[r2SCAN] UCo3 (Pm-3m): site magnetic moment (max.) = 1.32 μB, spontaneous magnetization = 0.16 T, absolute value of the spin polarization at EF = 78 %
[r2SCAN] SrMnH₃ (P4/mmm, no. 123): site magnetic moment (max.) = 3.12 μB, spontaneous magnetization = 0.00 T, absolute value of the spin polarization at EF = 0.0 %, ferromagnetic stabilization energy relative to the lowest competing magnetic order = -11 meV per magnetic atom
[r2SCAN] EuBe₃Al₂O₇ (Cm, no. 8) (remark: the magnetic order is undecided): site magnetic moment (max.) = 6.78 μB, spontaneous magnetization = 0.67 T, ferromagnetic stabilization energy relative to the lowest competing magnetic order = 0.0 meV per magnetic atom
[PBE] TlCr₅Te₈ (C2/m, no. 12): site magnetic moment (max.) = 2.95 μB, spontaneous magnetization = 0.09 T, absolute value of the spin polarization at EF = 82 %, ferromagnetic stabilization energy relative to the lowest competing magnetic order = -4 meV per magnetic atom
[r2SCAN] CsCu(ClO₄)Cl₂ (Cmcm, no. 63): site magnetic moment (max.) = 0.58 μB, spontaneous magnetization = 0.00 T, ferromagnetic stabilization energy relative to the lowest competing magnetic order = -9 meV per magnetic atom
[r2SCAN] YFe3Co2 (P6/mmm): site magnetic moment (max.) = 2.83 μB, spontaneous magnetization = 1.45 T, absolute value of the spin polarization at EF = 51 %, ferromagnetic stabilization energy relative to the lowest competing magnetic order = 167 meV per magnetic atom
[r2SCAN] YCo₃Ni₂ (P6/mmm, no. 191): site magnetic moment (max.) = 1.88 μB, spontaneous magnetization = 0.83 T, absolute value of the spin polarization at EF = 66 %, ferromagnetic stabilization energy relative to the lowest competing magnetic order = 46 meV per magnetic atom
[r²SCAN+U+rVV10] Co₂OI₂ (I4/mmm, no. 139): site magnetic moment (max.) = 2.46 μB, spontaneous magnetization = 0.00 T, ferromagnetic stabilization energy relative to the lowest competing magnetic order = -38 meV per magnetic atom
[r2SCAN] Ce6Ni6P17 (I-43m) (remark: the magnetic order is undecided): site magnetic moment (max.) = 0.91 μB, spontaneous magnetization = 0.04 T, absolute value of the spin polarization at EF = 9 %
[r2SCAN] Bi₄MnS₇ (C2/m, no. 12): site magnetic moment (max.) = 4.30 μB, spontaneous magnetization = 0.00 T, ferromagnetic stabilization energy relative to the lowest competing magnetic order = -12 meV per magnetic atom
[r2SCAN] Li₇CuF₉ (Cm, no. 8) (remark: the magnetic order is undecided): site magnetic moment (max.) = 0.80 μB, spontaneous magnetization = 0.08 T, ferromagnetic stabilization energy relative to the lowest competing magnetic order = 0.0 meV per magnetic atom
[r²SCAN+U] Cs₅K₂Fe₂F₁₁ (Cm, no. 8): site magnetic moment (max.) = 3.48 μB, spontaneous magnetization = 0.00 T, ferromagnetic stabilization energy relative to the lowest competing magnetic order = -30 meV per magnetic atom